First-principles data

| Formula | Space group | Case | Functional | Result |
|---|---|---|---|---|
| Pt₅Si | #140 | (101)-oriented surface | r2SCAN | surface energy 1.7 J/m2 |
| SnSe, doped with 10^17 cm⁻³ Ag, grown at 300 °C with anion share 1 | - | - | VASP (PBEsol with hybrid band edges) | log10 of the holes per cm³ 18.00; acceptor level 0.00916 eV; log10 of the compensating charge per cm³ 12.72; supersaturation -0.170 eV |